Ti2N2ICl (P2/c)
functional: r²SCAN+rVV10
exfoliation energy per unit area: 12.5 meV/Å²

NbHSe2 (P6_3/mmc, hexagonal)
functional: optB88-vdW
exfoliation energy per unit area: 24.0 meV/Å²

TlPO2F2 (P-1, triclinic)
functional: rev-vdW-DF2
exfoliation energy per unit area: 11.5 meV/Å²

NbO2Cl (P21/m)
functional: r²SCAN+rVV10
exfoliation energy per unit area: 11.0 meV/Å²
electron affinity (EA) of the free-standing layer: 5.41 eV